Computed values

When a regular O atom near the interface of amorphous Al2O3 on amorphous InGaZn4O7 (0.1 Å into the amorphous Al2O3 from interface 1, total charge +1, reaction: O-H → H on another O, sought towards the channel's middle) is calculated with r²SCAN (remark: one path at one site in one model; only H's modes are counted; not checked against measurements), the zero-point energy contribution to the forward reaction barrier for hydrogen (¹H) is -0.143 eV, the forward-barrier shift from zero-point motion with deuterium is -0.101 eV, the ZPVE correction to the reverse reaction barrier with H is -0.143 eV, the zero-point energy correction to the reverse barrier for deuterium is -0.101 eV, the ΔZPE of reaction for H is 0.000 eV and the change in reaction energy due to zero-point energy, deuterated is 0.000 eV.
When an N atom (bonded to H and 2 C, and to Si of the surface) of intact adsorbed HNMe2 on dehydrated amorphous SiO₂ with strained, exposed Si sites and 1.4 free OH/nm² (0.69 nm⁻² coverage) is calculated with HSE06 ΔSCF on r2SCAN+rVV10 geometries (remark: not checked against measurements; one small patch, and a learned potential made the glass; the surface is metastable, as it has a lower form), the core-level N 1s binding-energy shift (relative to N bonded to H and 2 C in gaseous HNMe2) is 2.67 eV.
We ran one-shot HSE06 on r2SCAN+rVV10 orbitals and geometries on a free-standing (111) slab of polar orthorhombic (Pca21) HfO₂ with 5 cation layers (polar axis ∥ c, biaxial strain ε = -1.5%, 1 × (OH⁻ on the +P face, H⁺ on the −P face) added per 44 Å² surface cell) (remark: not checked against measurements; sensitive to the arrangement of H; the k-mesh can miss a band edge) and found that its bulk-referenced electron affinity (positive polarization face) is 1.46 eV and its electron affinity (EA) based on the bulk conduction band edge, on the face with negative polarisation charge is 1.15 eV.
We ran GGA-PBEsol on tetragonal (P42/nmc) HfO2 with Al on 6.25% of the cation sites and Nb on 6.25% of the cation sites (stress-free, one quasi-random Hf28Al2Nb2O64 cell) (remark: not checked against measurements; the tetragonal cell is distorted, and is tetragonal only on average; the cell is held, and may deform if free) and found that its mean high-frequency relative permittivity is 5.07.
When gaseous HCOOMe (name: methyl formate) is calculated with binary-encounter-Bethe (BEB) theory on Hartree-Fock orbitals with an ωB97M-V threshold (remark: not checked against measurements), the Maxwellian-averaged ionization rate coefficient at an electron temperature of 2 eV is 6.4e-17 m³/s, the Maxwellian-averaged ionization rate coefficient at an electron temperature of 3 eV is 6.8e-16 m³/s, the Maxwellian-averaged ionization rate coefficient at an electron temperature of 5 eV is 5.8e-15 m³/s and the Maxwellian-averaged ionization rate coefficient at an electron temperature of 10 eV is 3.8e-14 m³/s.
We ran r2SCAN ΔSCF on HSE06 geometries on a Ga atom (bonded to 4 N at 1.92 to 1.95 Å; 3.8 Å from the defect's centre; 4.2 Å into the GaN from the interface at the N face (000-1) of GaN) at interstitial H (charge -1; 5.5 Å into the GaN from the interface at the Ga face (0001) of GaN) in a stack of coherent epitaxial film of Al₀.₂₅Ga₀.₇₅N on the (0001) surface of GaN (remark: atoms' shifts narrowly missed their lab check; one small model of the interface; the alloy is an ordered stand-in) and found that its EB(Ga 2p) − ⟨EB⟩(Ga 2p inside defect-free GaN) is -0.46 eV.
When the reaction NH2(surface) + HF(g) → F(surface) + NH3(g) on rearranged form of amorphous Si3N4 with NH2 and NH, after replacing 2.6 NH2 per nm² by F (1.16 nm² cell) is calculated with r2SCAN+rVV10 (remark: not checked against measurements; its edge-sharing tetrahedra may be unusually reactive; one patch of a glass that a learned potential made), the mean reaction energy between zero coverage and this coverage is -0.99 eV and the mean energy change of the reaction on going from 1.7 nm⁻² to this coverage is -0.90 eV.
We ran optB86b-vdW on r2SCAN geometries on Ni substituting for Ti in TiAl₃ intermetallic (I4/mmm, #139) (remark: not checked against measurements) and found that its defect formation energy of dissolved Ni, chemical potentials fixed by bulk Ni and bulk Ti is 1.22 eV.
We ran CCSD(T)//PBE0-D3(BJ) on the gas-phase reaction Ta2F10 → 2 TaF5 (remark: not checked against measurements) and found that its dissociation enthalpy (T = 298 K) is 117.0 kJ mol⁻¹.
When the reaction Si-F + HF → Si-F + HF of one molecule with one Si-F bond in amorphous fluorinated silicon oxide (SiOF) with 7 at.% fluorine (simulation cell Si₃₆F₈O₆₈) (at one 1.58 Å bond picked for a low transition state, with the attacked Si bonded to F at 1.58, O at 1.60, O at 1.61 and O at 1.61 Å, and the leaving F to Si at 1.58 Å, the 1st of 2 such) is calculated with PBE0-D3(BJ) on r2SCAN+rVV10 geometries (remark: the glass is a bond-switching model), the theoretical zone-centre energy gap of the cell prior to the molecule's arrival is 8.47 eV, the theoretical cell bandgap at the Γ point with the molecule adjacent, prior to reaction is 8.47 eV, the theoretical zone-center band gap of the transition-state supercell is 8.44 eV and the theoretical cell bandgap at the Γ point after the reaction is 8.47 eV.
We ran r2SCAN+rVV10 on MeNH2 adsorbed on Si(100)-(2×1), with one H on each dimer atom (not dissociated, surface concentration 0.85E14 cm-2) and found that its slab deformation energy is 0.01 eV, its deformation energy of the adsorbate is 0.00 eV, its adsorbate-slab interaction energy, excluding deformation energies is -0.30 eV and its nonlocal dispersion contribution to the adsorption energy is -0.13 eV.
We ran HSE06 ΔSCF on r2SCAN geometries on an In atom (neighbours O at 2.07, 2.08, 2.16, 2.41 and 2.61 Å; H at 1.92 Å; nearest metal Zn at 3.24 Å; 1.92 Å from the defect) at an O vacancy holding one H (charge +1; as H on metal; the missing O was bonded to 3 In; nearest metals In at 2.0 Å, In at 2.0 Å, In at 2.2 Å, Ga at 3.5 Å and Zn at 3.7 Å) in amorphous In-Ga-Zn oxide (In:Ga:Zn = 3:1:2) (remark: not checked against measurements; a learned potential made the glass; without the cell's charged background, about 0.2 eV higher per unit of positive charge) and found that its In 3d binding energy relative to the average for indium in the defect-free film is 0.35 eV.
When an O atom (bonded to 2 In and 2 Zn; to 1 In and 2 Zn without the defect; 3.98 Å from the defect) at interstitial H (charge +1; as a hydroxyl; nearest metals In at 2.5 Å, In at 2.6 Å, In at 2.7 Å, In at 2.7 Å and In at 3.0 Å) in a-InGaZnO (In:Ga:Zn = 5:1:3) is calculated with r²SCAN (remark: not checked against measurements; a learned potential made the glass; without the cell's charged background, about 0.2 eV higher per unit of positive charge; with the core hole its sign may differ), the O 1s binding energy shift without final-state effects, relative to the O average in the defect-free film is -0.07 eV and the O 1s binding energy shift without final-state effects, relative to the same atom in the absence of the defect is 0.26 eV.
We ran harmonic transition-state theory on RPBE//rev-vdW-DF2 on the reaction N(CH3)2* → CH3NCH2* + H* on Ru(0001) and found that its log₁₀ of the forward rate constant kf (s⁻¹) at 200 °C is 9.1, its log₁₀ of the forward rate constant kf (s⁻¹) at 300 °C is 9.8, its log₁₀ of the forward rate constant kf (s⁻¹) at 400 °C is 10.3 and its log₁₀(k_−1/s⁻¹), reverse step, per site with θ = 1 for each reacting adsorbate, T = 300 °C is 6.5.
We ran GGA-PBEsol on wurtzite AlN with Ca on 8.33% of the cation sites and Hf on 8.33% of the cation sites ((0001) film at -1% biaxial strain, one quasi-random Al40Ca4Hf4N48 cell, single domain) (remark: the same calculation in r2SCAN+rVV10 missed its lab check) and found that its piezoelectric modulus d33,f of a laterally clamped film along the surface normal is 5.44 pm/V.
When tetragonal (P42/nmc) ZrO2 with Ga on 3.12% of the cation sites, Sc on 3.12% of the cation sites and compensating vacancies on 1.56% of the O sites (stress-free, one quasi-random Zr30GaScO63 cell) is calculated with r2SCAN+rVV10, the effective coordination number of gallium is 4.0, the mean bond length around Ga is 1.890 Å, the effective coordination number of zirconium is 6.7, the mean bond length around Zr is 2.154 Å, the effective coordination number of scandium is 6.2 and the mean bond length around Sc is 2.143 Å.